Simulation summary

Crystal & System & Functional & Remark & Quadrupole coupling C_Q of ⁶⁷Zn [MHz] \\
\hline
amorphous InGaZnO4 & Zn atom (bonded to 4 O; 2.78 Å from the defect) at interstitial H (charge -1; as a hydroxyl; nearest metals In at 2.6 Å, Zn at 2.6 Å, Ga at 2.7 Å, In at 2.7 Å and In at 2.7 Å) & HSE06 on r2SCAN geometries & such values missed their lab check; a learned potential made the glass; metals trap two of the electrons, and in HSE06 such forms are almost never as stable as charge +1 & 21.7 \\